Computed values

With r2SCAN+rVV10, we obtain for Ge11Te89 glass (remark: a learned potential made the glass) a specific heat capacity in the harmonic approximation at 100 K of 0.172 J/g·K, a specific heat capacity in the harmonic approximation at 150 K of 0.189 J/g·K, a specific heat capacity in the harmonic approximation at 200 K of 0.195 J/g·K, a specific heat capacity in the harmonic approximation at 250 K of 0.199 J/g·K, a specific heat capacity in the harmonic approximation at room temperature of 0.201 J/g·K and a specific heat capacity in the harmonic approximation at 400 K of 0.202 J/g·K.
With r2SCAN+rVV10, we obtain for As20Sb20Se60 glass (remark: a learned potential made the glass) a specific heat capacity in the harmonic approximation at 500 K of 0.283 J/g·K and a specific heat capacity in the harmonic approximation at 600 K of 0.285 J/g·K.
Calculations on amorphous Si52La25Zr23 oxide with r2SCAN+rVV10 (remark: a learned potential made the glass) yield a specific heat capacity in the harmonic approximation at 100 K of 0.202 J/g·K, a specific heat capacity in the harmonic approximation at 150 K of 0.301 J/g·K, a specific heat capacity in the harmonic approximation at 200 K of 0.379 J/g·K, a specific heat capacity in the harmonic approximation at 250 K of 0.441 J/g·K, a specific heat capacity in the harmonic approximation at room temperature of 0.489 J/g·K and a specific heat capacity in the harmonic approximation at 400 K of 0.558 J/g·K.
Calculations on 34.2Al2O3–38.9SiO2–26.8CaO glass (mol%) with r2SCAN+rVV10 (remark: a learned potential made the glass) yield a specific heat capacity in the harmonic approximation at 500 K of 0.959 J/g·K and a specific heat capacity in the harmonic approximation at 600 K of 1.01 J/g·K.